Simulation summary

PBE0-D3(BJ)//ωB97X-D3(BJ) predicts that the isolated Co(CO)(NO)(py) complex splitting into Co(CO)(NO) and pyridine (py: pyridine) (remark: not checked against measurements) has a bond cleavage energy at 0 K of 1.29 eV.

r2SCAN-D4//ωB97X-D3(BJ) gives the gas-phase dissociation YCl2(NHtBu) → YCl2 + NHtBu (remark: not checked against measurements) a bond cleavage energy at 0 K of 3.94 eV.

r2SCAN-D4//ωB97X-D3(BJ) predicts that the gas-phase dissociation Ni(OH)(dmap) → Ni(OH) + dmap (dmap: 1-dimethylamino-2-propoxo) (remark: not checked against measurements) has a bond cleavage energy at 0 K of 4.46 eV.

B2GP-PLYP-D3(BJ)//ωB97X-D3(BJ) predicts that the gas-phase dissociation RuH(iPr-amd)(CO)2 → RuH(iPr-amd)(CO) + CO (iPr-amd: N,N'-diisopropylacetamidinato) (remark: not checked against measurements) has a bond cleavage energy at 0 K of 2.48 eV.